Simulation summary

We ran r²SCAN+rVV10 on the band of the O-H stretch of weakly hydrogen-bonded OH bonded to Si (the lower in wavenumber of 2 such; one mode per cell) at the reacting site before the step O-H* + Hf(MeCp)2Me(OMe) → O-Hf(MeCp)Me(OMe)* + MeCpH on Q³ α-cristobalite SiO2(101) surface (4.9 SiOH nm⁻²) (cell area 1.6 nm²) and found that its mean length of the stretching bonds is 0.968 Å, its Cartesian force constant between the bond's two atoms (along the bond) is 47.1 eV/Å² and its hydrogen-bond length from H to O is 2.30 Å.